Calculations on RbKLiTiOF5 [Imm2, No. 44] with v2-sregTM (remark: doubtful) yield an electron effective mass of 8.95 m_e. With r²SCAN, we obtain for Pb4SSeTe2 [R-3m] an electron effective mass of 0.15 m_e. With r²SCAN, we obtain for Ra2Mg4Se5S [C2] an electron effective mass of 0.42 m_e. With r²SCAN, we obtain for Ba2Cu2HfSe4S [Cm, No. 8] an electron effective mass of 0.43 m_e. Calculations on BaZrAsPO8 [Cm] with vdW-DF3-opt1 (remark: doubtful) yield an electron effective mass of 1.46 m_e. Calculations on KCuCdS2 [Cmme] with PBEsol yield an electron effective mass of 0.39 m_e. Calculations on Ra2SeF2 [I4/mmm, No. 139] with MS-PBEl yield an electron effective mass of 0.27 m_e. With r²SCAN, we obtain for Mg6GeO8 [Fm-3m, No. 225] an electron effective mass of 0.37 m_e. With r²SCAN, we obtain for LiBaIrH6 [F-43m, No. 216] an electron effective mass of 0.62 m_e. With PBEsol, we obtain for CuMg2As2O8 [P-1, No. 2] (remark: doubtful: two programs disagree under PBEsol) an electron effective mass of 6.53 m_e. Calculations on MgZn6O7 [Imm2, No. 44] with r²SCAN yield an electron effective mass of 0.22 m_e. Calculations on Ag2TeF6 [R-3, No. 148] with r²SCAN+D3(BJ) yield an electron effective mass of 1.70 m_e.